First-principles data

compound; system; method; shortest W_ads–N_surf bond distance [angstrom]; shortest N_ads–Ga_surf bond distance [angstrom]; largest adsorption-induced change in W-N bond length [angstrom]; largest adsorption-induced change in C-N bond length [angstrom]; largest adsorption-induced change in C-H bond length [angstrom]
W(NtBu)2(NMe2)2 adsorbed on bare GaN(10-10); molecular adsorption, coverage 0.55 nm⁻²; r2SCAN+rVV10; 2.15; 1.97; 0.293; 0.035; -0.010